{"formula": "SrAg2V4O12", "sg": "P4/nbm", "case": "free holes", "xc": "HSE06 with spin–orbit coupling", "remark": "The holes are so heavy that they may hop rather than move in bands, which the calculation assumes", "max. power factor/τ (T = 300 K) [×10¹⁰ W/(m K² s)]": 4.6, "max. power factor/τ (T = 600 K) [×10¹⁰ W/(m K² s)]": 4.3, "max. power factor/τ (T = 900 K) [×10¹⁰ W/(m K² s)]": 3.7}
{"formula": "Hf3NiPdAuAl3", "sg": "P-6", "case": "gold-197 Mössbauer spectra", "xc": "r2SCAN", "quadrupolar splitting for Au [mm/s]": 1.57, "electric field gradient (EFG) V_zz at gold nuclei [×10²¹ V/m²]": 14.8, "quadrupole asymmetry parameter for gold": 0.00}
{"formula": "Cr2AlC MAX phase", "sg": "P6_3/mmc", "xc": "r2SCAN", "Weiss temperature θ_W [K]": -108}
{"formula": "Ti3Pt4Sb4", "sg": "I-42m", "xc": "HSE06 with spin–orbit coupling", "600 K conductivity-to-relaxation-time ratio (undoped) [×10¹⁸ per Ω m s]": 1.7e-05}
{"formula": "SrPtIO6", "sg": "P312", "xc": "r2SCAN", "heat of formation [eV per atom]": -1.08}
{"formula": "Hf3O3N2", "sg": "Cm", "case": "V_{O}, site 2a at 0.91 0 0.82, in the growth that favours it most", "xc": "r2SCAN with HSE06 band edges", "E_form (E_F at midgap) [eV]": 1.82}
{"formula": "monoclinic As2Te3(100)/monoclinic Bi2In4S9(101) stack", "xc": "r2SCAN+rVV10 with HSE06 band edges", "remark": "this method missed its lab check", "conduction band offset (As2Te3 relative to Bi2In4S9) [eV]": -0.61}
{"formula": "CuAgAl", "sg": "I4mm", "xc": "r2SCAN", "lowest plasmon frequency [eV]": 12.49}
{"formula": "Sr8CuGa2", "sg": "C2/m", "xc": "r2SCAN", "electric field gradient (EFG) V_zz at copper nuclei [×10²¹ V/m²]": 1.70, "quadrupole asymmetry parameter for copper": 0.93, "Cu quadrupolar coupling constant C_Q (absolute value) [MHz]": 9.05, "Cu NQR frequency ν_NQR (highest line) [MHz]": 5.14, "electric field gradient (EFG) V_zz at gallium nuclei [×10²¹ V/m²]": -5.05, "quadrupole asymmetry parameter for gallium": 0.67}
{"formula": "Ba5P3", "sg": "P6_3/mcm", "xc": "r2SCAN+rVV10", "5p-projected electron count per Ba site in the occupied bands": 6.0, "Ba 5p-band center vs. VBM (occupied states) [eV]": -13.85, "3p-projected electron count per P site in the occupied bands": 4.9, "P 3p-band center vs. VBM (occupied states) [eV]": -1.63}
{"formula": "Eu8(CN)(CN2)3I9", "sg": "P3m1", "xc": "r2SCAN+U", "Weiss temperature θ_W [K]": 6.6}
{"formula": "Cu2ZnSiS4", "sg": "Pmn21", "case": "neutral Si vacancy, Si-rich", "xc": "r2SCAN", "remark": "ends as Cu on Si's site beside a vacancy of Cu", "defect formation enthalpy ΔH_f [eV]": 3.27}
{"formula": "C2H13B11KNO", "sg": "C2/m", "case": "at 300 K", "xc": "r2SCAN+rVV10", "lattice thermal conductivity along the a axis [W/(m·K)]": 0.52, "lattice thermal conductivity κ_l in the b direction [W/(m·K)]": 0.43, "lattice thermal conductivity along the c axis [W/(m·K)]": 0.61}
{"formula": "Ag3AsO4", "sg": "R3c", "xc": "r2SCAN", "root-mean-square displacement of Ag along one axis at 0 K [angstrom]": 0.053, "root-mean-square displacement of As along one axis at 0 K [angstrom]": 0.040, "root-mean-square displacement of O along one axis at 0 K [angstrom]": 0.066}
{"formula": "FeCoPt6", "sg": "P4/mmm", "xc": "r2SCAN with spin–orbit coupling", "MAE density [MJ/m³]": 0.16, "magnetocrystalline anisotropy (MCA) [meV per magnetic atom]": 0.060}
{"formula": "Ac2CdOsO8", "sg": "P-1", "xc": "r2SCAN", "electric field gradient (EFG) V_zz at osmium nuclei [×10²¹ V/m²]": -10.1, "quadrupole asymmetry parameter for osmium": 0.77}
{"formula": "W4FeIr5", "sg": "P4/mmm", "xc": "r2SCAN with spin–orbit coupling", "m_L(Fe) with spins along the c direction [μ_B]": 0.081}
{"formula": "BaAg6Se4", "sg": "I4/mmm", "xc": "GW (G₀W₀@HSE06)", "theoretical direct gap E_g^dir [eV]": 0.39}
{"formula": "CrFePd4", "sg": "P4/mmm", "xc": "r2SCAN with spin–orbit coupling", "m_L(Cr) with spins along the c direction [μ_B]": -0.001, "m_L(Fe) with spins along the c direction [μ_B]": 0.060, "Cr orbital magnetic moment (spin quantization axis along a) [μ_B]": 0.016, "Fe orbital magnetic moment (spin quantization axis along a) [μ_B]": 0.051}
{"formula": "Ca3NiPd6Pt2", "sg": "R-3m", "xc": "r2SCAN", "electric field gradient (EFG) V_zz at platinum nuclei [×10²¹ V/m²]": -6.17, "quadrupole asymmetry parameter for platinum": 0.00}
{"formula": "FeHC5O4", "sg": "C2/m", "xc": "r2SCAN", "Curie temperature T_C [K]": 46, "mean-field ordering temperature [K]": 67, "Weiss temperature θ_W [K]": 67, "magnon energy bandwidth [meV]": 16}
{"formula": "BaSr2Zn", "sg": "P4mm", "xc": "r2SCAN", "DOS at the Fermi level [per eV per atom]": 0.70}
{"formula": "a-CuHf (atomic ratio Cu:Hf = 69:31)", "xc": "r2SCAN", "remark": "a learned potential made the glass; the density missed its lab check", "elastic modulus (E) [GPa]": 90.939, "mean coordination by solid-angle shells": 11.967, "mean bond length by solid-angle shells [Å]": 2.733}
{"formula": "orthorhombic Cd2GeAs4(001)/trigonal Er2O2Se(01-11) stack", "xc": "r2SCAN+rVV10 with HSE06 band edges", "remark": "4f levels left out", "valence band offset (Cd2GeAs4 relative to Er2O2Se) [eV]": 0.90, "conduction band offset (Cd2GeAs4 relative to Er2O2Se) [eV]": -1.34}
{"formula": "Mg2AuIn2", "sg": "I4/mmm", "case": "gold-197 Mössbauer spectra", "xc": "r2SCAN", "quadrupolar splitting for Au [mm/s]": 0.09}
{"formula": "YAuTe2", "sg": "R3m", "xc": "r2SCAN+rVV10", "root-mean-square displacement of Y along one axis at 298 K [angstrom]": 0.116, "root-mean-square displacement of Au along one axis at 298 K [angstrom]": 0.142, "root-mean-square displacement of Te along one axis at 298 K [angstrom]": 0.114}
{"formula": "SrAg2GaSn", "sg": "I4mm", "xc": "r2SCAN", "rigidity modulus [GPa]": 19.3, "elastic modulus (E) [GPa]": 52.2, "Poisson ratio": 0.35, "Ranganathan–Ostoja-Starzewski anisotropy index": 0.75}
{"formula": "LaIrAl", "sg": "Pbcm", "xc": "r2SCAN", "electric field gradient (EFG) V_zz at iridium nuclei [×10²¹ V/m²]": 26.8, "quadrupole asymmetry parameter for iridium": 0.55}
{"formula": "LaIr", "sg": "Cmcm", "case": "iridium-193 Mössbauer spectra", "xc": "r2SCAN", "quadrupolar splitting for Ir [mm/s]": 2.89, "electric field gradient (EFG) V_zz at iridium nuclei [×10²¹ V/m²]": 18.7, "quadrupole asymmetry parameter for iridium": 0.17}
{"formula": "Ra3Ir2H12", "sg": "P-3m1", "xc": "r2SCAN", "electric field gradient (EFG) V_zz at iridium nuclei [×10²¹ V/m²]": -1.61, "quadrupole asymmetry parameter for iridium": 0.00, "Ir quadrupolar coupling constant C_Q (absolute value) [MHz]": 31.7, "Ir NQR frequency ν_NQR (highest line) [MHz]": 15.9}
{"formula": "In7AlP8", "sg": "F-43m", "case": "In_{i}, in the growth that favours it most", "xc": "r2SCAN+rVV10 with HSE06 band edges", "remark": "further charges may be stable", "E_form (E_F at midgap) [eV]": 2.71}
{"formula": "Ge4TeSe3", "sg": "R3m", "case": "F_{Se}, in the growth that favours it most", "xc": "r2SCAN+rVV10 with HSE06 band edges", "remark": "further charges may be stable", "E_form (E_F at midgap) [eV]": 1.66}